MgZnO2 (Pmc21), interstitial Al, an ordered alloy by DD-RSH-CAM (remark: this charge state isn't settled) -> distance from the Al atom to its nearest neighbour, O (charge +3) 1.75 Å, distance from the Al atom to its nearest neighbour, O (charge +2) 1.75 Å, distance from the Al atom to its nearest neighbour, O (charge +1) 1.81 Å